Calculations on HfS8TiZr2 (C222) with HSE06 yield an E_form of -1.51 eV per atom.
With r2SCAN+SOC, we obtain for AgInLaSr (F-43m) (remark: doubtful: it includes the strain energy of another functional's geometry) an E_form of -0.43 eV per atom.
Calculations on IrPTe (Pmn21) with r2SCAN yield an E_form of -0.55 eV per atom.
With SevenNet-0 (machine-learned potential), we obtain for CaPdMnGe2 (I-4m2) an E_form of -0.52 eV per atom.
With LDA, we obtain for Fe3Ni7 (C2/m) (remark: doubtful: it includes the strain energy of another functional's geometry) an E_form of -0.02 eV per atom.
Calculations on AgPd4Sn (R3) with PBEsol yield an E_form of -0.30 eV per atom.
Calculations on Br2Cl4Cs2Ru (I4/mmm) with AM05 yield an E_form of -1.36 eV per atom.
With SevenNet-l3i5 (machine-learned potential), we obtain for Mo6Nb2Ti (P-1) an E_form of -0.14 eV per atom.
With BEEF-vdW, we obtain for As2In5N2P (R3m) (remark: doubtful: it includes the strain energy of another functional's geometry) an E_form of 0.12 eV per atom.
Calculations on AuCa4Pt (P4/mmm) with mBEEF (remark: doubtful: it includes the strain energy of another functional's geometry) yield an E_form of -0.67 eV per atom.
With r2SCAN+SOC, we obtain for CdSbP (C2) (remark: doubtful: it includes the strain energy of another functional's geometry) an E_form of -0.07 eV per atom.
Calculations on CoCu3Ni6Ru5 (P31m) with PET-OMat-S (machine-learned potential) yield an E_form of 0.08 eV per atom.
With r2SCAN, we obtain for Sc3Ru2Ir (P-3m1) an E_form of -0.80 eV per atom.
Calculations on Cr4Ru8BeSn3 (Pm-3m) with MACE-MPA-0 (machine-learned potential) (remark: not the ground state) yield an E_form of -0.02 eV per atom.
With HSE06, we obtain for BiCdSb (P3m1) (remark: doubtful: it includes the strain energy of another functional's geometry) an E_form of 0.09 eV per atom.
Calculations on Be2Hg8SSe6Te3 (C2) with r2SCAN yield an E_form of -0.27 eV per atom.
With r2SCAN, we obtain for Ta3VMn2Os2 (I4mm) an E_form of -0.23 eV per atom.
Calculations on Cs3HoSe6Y2 (C2/m) with r2SCAN (remark: doubtful: it includes the strain energy of another functional's geometry) yield an E_form of -2.04 eV per atom.
Calculations on beta-BiFeO3 (Pnma) with r2SCAN (remark: not the ground state) yield an E_form of -1.40 eV per atom.
With BEEF-vdW, we obtain for Co5Cu2 (Immm) (remark: doubtful: it includes the strain energy of another functional's geometry) an E_form of 0.12 eV per atom.
With PET-MAD-S 1.6 (machine-learned potential), we obtain for F6PdSb (Fm-3m) an E_form of -1.98 eV per atom.
With HSE06, we obtain for B4NbTa3 (Pm-3m) an E_form of -0.77 eV per atom.
Calculations on Co2MoSi3 (R3m) with PBEsol yield an E_form of -0.48 eV per atom.
With MACE-MPA-0 (machine-learned potential), we obtain for cubic ClNaO3 an E_form of -0.86 eV per atom. Measurements on it find a formation enthalpy of -358.6 kJ/mol (298 K).